{"compound": "Sn4Na8O11", "space_group": "No. 1", "method": "r²SCAN", "shear modulus [GPa]": 49, "Young's modulus [GPa]": 122}
{"compound": "WSi", "space_group": "P4/nmm", "method": "r²SCAN", "shear modulus [GPa]": 181, "Young's modulus [GPa]": 440}
{"compound": "Mn5Fe2S8", "space_group": "Cm", "method": "r²SCAN", "shear modulus [GPa]": 17, "Young's modulus [GPa]": 45}
{"compound": "MgB2O4", "space_group": "No. 15", "method": "r²SCAN", "shear modulus [GPa]": 102, "Young's modulus [GPa]": 253}
{"compound": "W3MgCN4", "space_group": "No. 160", "method": "r²SCAN", "shear modulus [GPa]": 236, "Young's modulus [GPa]": 570}
{"compound": "CaSrS2", "space_group": "No. 59", "method": "r²SCAN", "shear modulus [GPa]": 38, "Young's modulus [GPa]": 94}
{"compound": "Ru2BaO5", "space_group": "No. 65", "method": "r²SCAN", "shear modulus [GPa]": 96, "Young's modulus [GPa]": 244}
{"compound": "Ni2Sr2KO6", "space_group": "No. 5", "method": "r2SCAN+U", "shear modulus [GPa]": 58, "Young's modulus [GPa]": 149}
{"compound": "LiMoO3", "space_group": "Cc", "method": "r2SCAN+U", "shear modulus [GPa]": 89, "Young's modulus [GPa]": 220}
{"compound": "ZrScO3", "space_group": "No. 155", "method": "r²SCAN", "shear modulus [GPa]": 59, "Young's modulus [GPa]": 161}
{"compound": "CoYC", "space_group": "No. 131", "method": "r²SCAN", "shear modulus [GPa]": 67, "Young's modulus [GPa]": 173}
{"compound": "B20 CoGe", "space_group": "P213", "method": "r²SCAN", "shear modulus [GPa]": 84, "Young's modulus [GPa]": 213}
{"compound": "NiTi2Zr", "space_group": "No. 63", "method": "r²SCAN", "shear modulus [GPa]": 32, "Young's modulus [GPa]": 88}
{"compound": "Y2Gd3CaKO5Cl6", "space_group": "No. 157", "method": "r²SCAN", "shear modulus [GPa]": 16, "Young's modulus [GPa]": 41}
{"compound": "ZnMnO2", "space_group": "I-42d", "method": "r2SCAN+U", "shear modulus [GPa]": 32, "Young's modulus [GPa]": 89}
{"compound": "Sb2B3N3TeI", "space_group": "No. 150", "method": "r2SCAN+rVV10", "shear modulus [GPa]": 29, "Young's modulus [GPa]": 73}